mBEEF run on La4Si2Sb (I-42d), Ga substituting for Si, 1 in 8 finished: N(E) within ~0.4 eV of E_F = 0.703 states/eV per atom
OFR2 run on Nb5Se4 (I4/m), substitutional La impurity at the Nb site (7-fold site), substituted fraction x = 1/15 finished: N(E) within ~0.4 eV of E_F = 0.535 states/eV per atom